Simulation summary

Formula & Symmetry & Theory & Refractive index n & Refractive index anisotropy (Δn) \\
\hline
Pb2SnF6 & Aem2 & r2SCAN, of the electrons alone, at long wavelengths & 1.828 & 0.040 \\